Simulation summary

B20 NiSi by PET-MAD-S 1.6 (machine-learned potential) -> lowest zone-center optical phonon frequency (negative if imaginary) 112.7 cm^-1
tetragonal ZnCN₂ (I4̄2d) by r²SCAN -> calculated minimum direct band gap 4.266 eV
orthorhombic BaVN₃ (barium vanadium nitride) (Cmcm) by BEEF-vdW -> ΔEf -0.8 eV per atom
ScAlN2 (R3m) by LDA -> calculated VBM–CBM gap 2.9 eV
monoclinic CaHOAt (C2/m) by r²SCAN+D3(BJ) -> ΔEf -2.0 eV per atom
orthorhombic ordered In₀.₈Al₀.₂P₀.₆Sb₀.₄ (Imm2), pressure: 6 GPa by r²SCAN -> calculated VBM–CBM gap 0.8 eV
tetragonal ZnSe (zinc selenide) (P4₂/mnm) by PET-MAD-S 1.6 (machine-learned potential) -> energy relative to zinc blende 59.72 meV/atom
CuH4WNS4 (I-4) by r²SCAN+D3(BJ) -> calculated VBM–CBM gap 1.7 eV